Calculated properties

SevenNet-l3i5 (machine-learned potential) predicts that orthorhombic Co1 Ru7 (Pmmm, no. 47) has a volume of 13.7 Å³ per atom.
PBE0 predicts that orthorhombic Mo2 Si6 W1 (C222, no. 21) (ε_biax = +3% in the (010) plane) has a theoretical smallest direct gap of 1.683 eV.
WC gives HfSiO4 (P-421m) (at 5 GPa) a hole mass (harmonic mean over directions) of 2.119 m_e.
GW (G0W0@PBE) gives hexagonal La₂O₃ a theoretical smallest direct gap of 5.502 eV. As measured, La2O3 (C-form, Ia-3) has an optical gap of 5.6 eV (film, onset of strong absorption, UV absorption edge).
r2SCAN+D3(BJ) gives B4 MgSe a volume of 25.9 Å³ per atom.
MACE-MPA-0 (machine-learned potential) gives KNaGa2Te4 (I422) (remark: without LO-TO splitting) a top optical phonon of 207 cm⁻¹.
PET-OMat-S (machine-learned potential) gives In3GaAs4 (P-43m) a volume of 28.1 Å³ per atom.
DFT-PBE gives Pb2ZrNbO6 (R3m) a volume of 14.3 Å³ per atom.
DFT-PBE gives orthorhombic O6 Si2 Ti1 (C222, no. 21) (ε_biax = +2% in the (001) plane) a longest distance from Si to its first shell of neighbours of 1.639 Å and a strain normal to the (001) plane of -2.529 %.
DFT-PBEsol predicts that tetragonal Co1 Li2 Mn1 O4 (I4̄m2, no. 119) has a volume of 8.1 Å³ per atom.
DFT-PBE gives rhombohedral Mg1 O2 Pt1 (R3̄m, no. 166) a density of 9.418 g/cm³, a mean distance to the nearest neighbour of 2.174 Å, a lattice constant a of 3.124 Å, a lattice constant c of 15.73 Å and a mean distance from the Pt site to its 6 nearest neighbours of 2.361 Å.
rigid-ion Morse (force field) predicts that rutile SnO2 (P42/mnm) (-0.75% uniaxial strain along [100]) has an energy relative to the unstrained cell of 0.368 meV/atom and a uniaxial stress, positive in tension of -1.320 GPa.